A substitutional P impurity at the Te site (site 1 of 4) in WSTe (No. 156) (1-in-12 replacement) was studied in r²SCAN+D3(BJ), where its substitution energy equals 0.09 eV.
A substitutional Pb impurity at the Ti site in Sc3TiN4 (No. 221) (1-in-4 replacement) was studied in DFT-PBE, where its substitution energy equals 6.28 eV.
A substitutional Sb impurity at the Bi site (next to 6 Se) in laitakarite (Bi4Se3) (1-in-16 replacement) was studied in r²SCAN+D3(BJ) (remark: doubtful: it includes the strain energy of another functional's geometry), where its substitution energy equals 0.46 eV.
Within PET-OMat-S (machine-learned potential), Si substituting for In (4-fold site) in In2CS (R3m) (1 in 26) is found to have a substitution energy of -0.13 eV.
A substitutional S impurity at the Se site in rock salt lead selenide (No. 225) (1-in-16 replacement) was studied in DFT (r2SCAN), where its substitution energy equals 0.03 eV.
Within PW91, a substitutional Pd impurity at the Li site (site 1 of 2) in ordered LiTa0.5Nb0.5O3 (No. 146) (1-in-8 replacement) (remark: doubtful: it includes the strain energy of another functional's geometry) is found to have a substitution energy of 5.32 eV.
A substitutional C impurity at the P site in Al2NP (No. 160) (1-in-7 replacement) was studied in PET-OMat-S (machine-learned potential), where its substitution energy equals 0.68 eV.
A substitutional N impurity at the O site (3-fold site) in K3NbO8 (No. 121) (1-in-16 replacement) was studied in DFT-PBEsol, where its substitution energy equals 2.69 eV.
A substitutional Sb impurity at the Hf site (site 1 of 2) in Hf3ReS8 (No. 187) (1-in-9 replacement) was studied in vdW-DF2 (remark: doubtful: it includes the strain energy of another functional's geometry), where its substitution energy equals 5.37 eV.
Within MACE-MPA-0 (machine-learned potential), a substitutional P impurity at the As site (site 1 of 2) in TiP-type zirconium monoarsenide (No. 194) (1-in-16 replacement) is found to have a substitution energy of -0.63 eV.
Cl substituting for S (next to 3 Ta) in NbTaS2Se2 (P3m1) (1 in 8) was studied in MACE-MPA-0 (machine-learned potential) (remark: doubtful: it includes the strain energy of another functional's geometry), where its substitution energy equals -0.41 eV.
Within r²SCAN+D3(BJ)-ATM, a substitutional Ge impurity at the N site in wurtzite aluminum nitride (+2.4% biaxial strain in the (0001) plane, 1/24 doping) is found to have a substitution energy of 8.10 eV.
Within DFT-PBEsol, Ti substituting for Mo in HfMo2 (Fd-3m) (1 in 16) is found to have a substitution energy of -0.03 eV.
Within DFT (r2SCAN), a substitutional Mo impurity at the Ti site in TiNbAlC (No. 164) (1-in-8 replacement) (remark: doubtful) is found to have a substitution energy of 0.79 eV.
S substituting for Se (6-fold site) in Ba2Bi2O2Se3 (C2/m) (1 in 9) was studied in MACE-MPA-0 (machine-learned potential), where its substitution energy equals 0.11 eV.
Within LAK, a substitutional O impurity at the C site in ordered Hf0.5Ti0.5C (No. 166) (1-in-14 replacement) (remark: doubtful: it includes the strain energy of another functional's geometry) is found to have a substitution energy of -4.65 eV.
Within DFT (LDA), Br substituting for Se in 2H-WSSe (P63mc) (1 in 8) (remark: doubtful: it includes the strain energy of another functional's geometry) is found to have a substitution energy of 1.10 eV.
Within SevenNet-0 (machine-learned potential), a substitutional Ge impurity at the Si site (8-fold site) in ZrCuSi2 (No. 129) (1-in-16 replacement) is found to have a substitution energy of -0.01 eV.
A substitutional La impurity at the Th site in BaThBr6 (No. 51) (1-in-4 replacement) was studied in rVV10, where its substitution energy equals 0.89 eV.
Within PBE+D3(BJ), a substitutional Sb impurity at the Ta site in TaMoS2Se2 (No. 156) (1-in-4 replacement) is found to have a substitution energy of 4.18 eV.
Au substituting for Ag in Y2CoAgSb2 (R3m) (1 in 4) was studied in PET-OMAD-S (machine-learned potential), where its substitution energy equals -0.73 eV.
A substitutional Se impurity at the S site (site 1 of 3) in ordered W0.5Mo0.5S1.5Te0.5 (No. 156) (1-in-12 replacement) was studied in r²SCAN+D3(BJ), where its substitution energy equals 0.50 eV.
A substitutional Sb impurity at the Ge site (site 3 of 3) in SnSi5Ge6 (No. 157) (1-in-18 replacement) was studied in DFT-PBE (remark: doubtful), where its substitution energy equals 0.69 eV.
Within MACE-MPA-0 (machine-learned potential), a substitutional Hg impurity at the Li site in ordered Na0.5Li0.5NbO3 (No. 146) (1-in-4 replacement) is found to have a substitution energy of 3.86 eV.